Calculated properties

crystal; space group; functional; result
Sr9Rh2Ag4; P-1; r2SCAN; net magnetization 0.00 μ_B/atom
Sr2ZrSe4; P2_1/c; r2SCAN; mean atomic volume 27.9 A^3/atom
FeNi2Bi; Pmna; r2SCAN+rVV10; mean atomic volume 17.3 A^3/atom
Sc3Fe2CoGe3; Pnma; r2SCAN; formation energy from the elements -0.60 eV per atom